Calculated properties

LAK + a Boltzmann-Landauer line model predicts that a polycrystalline MnP-type NiSi interconnect line with a 1 nm nonconducting liner (trench twice as deep as wide, 295 K, diffuse walls, grain length a third of the conductor's width) (remark: not checked against measurements; some of the line model's inputs missed their lab checks; the grain boundaries' resistance may not be converged; the grain boundaries' resistance may depend on the cell) has a line resistance (12 nm trench width) of 3720 Ω/μm.
PBEsol + a Boltzmann-Landauer line model gives a polycrystalline aluminum (fcc) interconnect line with a 1 nm insulating liner (trench twice as deep as wide, 295 K, diffuse walls, grain length three times the conductor's width) (remark: not checked against measurements; some of the line model's inputs missed their lab checks) a line resistance (12 nm trench width) of 302 Ω/μm.
LAK + a Boltzmann-Landauer line model gives a polycrystalline IrAl conductor line in the CsCl structure with a 1 nm nonconducting liner (trench twice as deep as wide, 295 K, diffuse walls, grain length three times the conductor's width) (remark: not checked against measurements; some of the line model's inputs missed their lab checks; the grain boundaries' resistance may not be converged) a line resistance (12 nm trench width) of 2560 Ω/μm.
PBEsol with spin–orbit coupling + a Boltzmann-Landauer line model gives a polycrystalline iridium (fcc) interconnect line with a 2 nm insulating liner (trench twice as deep as wide, 295 K, diffuse walls, grains as long as the conductor is wide) (remark: not checked against measurements; some of the line model's inputs missed their lab checks) a line resistance (10 nm trench width) of 1810 Ω/μm, a line resistance (15 nm trench width) of 420 Ω/μm, a line resistance (20 nm trench width) of 171 Ω/μm and a line resistance (50 nm trench width) of 15.1 Ω/μm.
LAK + a Boltzmann-Landauer line model predicts that a polycrystalline C11b MoSi2 interconnect line with a 0.5 nm nonconducting liner (trench twice as deep as wide, 295 K, diffuse walls, grains as long as the conductor is wide) (remark: not checked against measurements; some of the line model's inputs missed their lab checks; the grain boundaries' resistance may depend on the cell; the grain boundaries' resistance may not be converged) has a line resistance (8 nm trench width) of 59400 Ω/μm, a line resistance (10 nm trench width) of 28800 Ω/μm, a line resistance (15 nm trench width) of 8030 Ω/μm, a line resistance (20 nm trench width) of 3320 Ω/μm and a line resistance (50 nm trench width) of 219 Ω/μm.
PBEsol + a Boltzmann-Landauer line model predicts that a polycrystalline L12 Al3Sc interconnect line with a 0.5 nm nonconducting liner (trench twice as deep as wide, 295 K, diffuse walls, grains as long as the conductor is wide) (remark: not checked against measurements; some of the line model's inputs missed their lab checks; the grain boundaries' resistance may depend on the cell) has a line resistance (8 nm trench width) of 4180 Ω/μm, a line resistance (10 nm trench width) of 2090 Ω/μm, a line resistance (15 nm trench width) of 626 Ω/μm, a line resistance (20 nm trench width) of 275 Ω/μm and a line resistance (50 nm trench width) of 24.0 Ω/μm.
LAK + a Boltzmann-Landauer line model gives a polycrystalline bcc W interconnect line with a 1 nm nonconducting liner (trench twice as deep as wide, 295 K, diffuse walls, grains as long as the conductor is wide) (remark: not checked against measurements; some of the line model's inputs missed their lab checks) a line resistance (8 nm trench width) of 5400 Ω/μm, a line resistance (10 nm trench width) of 2510 Ω/μm, a line resistance (15 nm trench width) of 685 Ω/μm, a line resistance (20 nm trench width) of 289 Ω/μm, a line resistance (50 nm trench width) of 23.7 Ω/μm and a line resistance (12 nm trench width) of 1380 Ω/μm.
PBEsol + a Boltzmann-Landauer line model predicts that a polycrystalline RhAl conductor line in the CsCl structure with a 0.5 nm nonconducting liner (trench twice as deep as wide, 295 K, diffuse walls, grains as long as the conductor is wide) (remark: not checked against measurements; some of the line model's inputs missed their lab checks; the grain boundaries' resistance may not be converged) has a line resistance (8 nm trench width) of 7330 Ω/μm, a line resistance (10 nm trench width) of 3600 Ω/μm, a line resistance (15 nm trench width) of 1030 Ω/μm, a line resistance (20 nm trench width) of 435 Ω/μm and a line resistance (50 nm trench width) of 31.6 Ω/μm.